compound & symmetry & functional & remark & onset of direct absorption at 1 per μm [eV] & computed onset above band gap [eV] & onset of direct absorption at 10 per μm [eV] & direct absorption at 589 nm [per μm] & efficiency of an ideal solar cell 0.5 μm thick by direct absorption [%] \\
\hline
Ba3Bi2F12 & P1 & r2SCAN shifted to the HSE06 gap & - & 6.77 & 0.00 & 6.95 & 0.00 & 0.0 \\
RbMg(NH)(NH2) & Pnma, no. 62 & r2SCAN+rVV10 shifted to the HSE06 gap & - & 3.36 & 0.18 & 5.33 & 0.00 & 2.0 \\
K3NaMg2Cl8 & P-3m1, no. 164 & r2SCAN+rVV10 shifted to the HSE06 gap & - & 6.40 & 0.11 & 7.24 & 0.00 & 0.0 \\
C26H38N4O8P2 & P-1 & r2SCAN+rVV10 shifted to the HSE06 gap & - & 3.82 & 0.07 & 3.86 & 0.00 & 0.2 \\
SrSiF6 & R-3m, no. 166 & r2SCAN shifted to the HSE06 gap & - & 10.84 & 0.76 & 11.51 & 0.00 & 0.0 \\
KNaY2Cl8 & P2/m, no. 10 & r2SCAN+rVV10 shifted to the HSE06 gap & - & 6.35 & 0.78 & 6.47 & 0.00 & 0.0 \\
TmCd2SbO6 & R3 & r2SCAN shifted to the HSE06 gap & 4f levels left out & 4.11 & 0.64 & 4.68 & 0.00 & 0.1 \\
KTlBeBr4 & P21/m, no. 11 & r2SCAN shifted to the HSE06 gap + spin-orbit coupling & - & 4.68 & 0.05 & 4.75 & 0.00 & 0.0 \\